Computed values

Calculations on monoclinic Mo₂S₃Se (P2₁/m, no. 11) with optB88-vdW yield a directionally averaged hole effective mass (harmonic mean) of 0.856 m_0.

With PET-OMat-S (machine-learned potential), we obtain for a neutral N vacancy (site 5 of 6) in GaAlN2 (Cm) (36-atom cell, from the pure elements) a formation energy E_f of 3.67 eV.

Calculations on the (010) surface of W3GeSi5 (Fmm2) (20.5 Å film) with r2SCAN+SOC yield a calculated E_gap of 0.00 eV.

With optB86b-vdW, we obtain for HfZrCN (P4/mmm) an electronic DOS in a window of about ±0.4 eV centered on the Fermi energy of 0.229 states/eV per atom.

Calculations on the trigonal GaAlNAs(112̄0) surface (P3m1, no. 156) (t_film = 10.6 Å) with LDA yield an E_vac − E_VBM of 4.58 eV.

Calculations on the sphalerite zinc monoselenide(110) surface (t_film = 12.0 Å) with PBE yield a specific surface energy of 0.40 J m⁻². In the lab, it shows a surface energy of 0.6 J/m² ((110) face, fracture energy, fracture experiments).

Calculations on the rock-salt zinc monoxide(001) surface (t_film = 10.8 Å) with rigid-ion Morse (force field) yield a specific surface energy of 1.01 J m⁻².

With PBEsol, we obtain for the wurtzite cuprous hydride(101̄0) surface (t_film = 12.2 Å) an E_vac − E_VBM of 4.40 eV.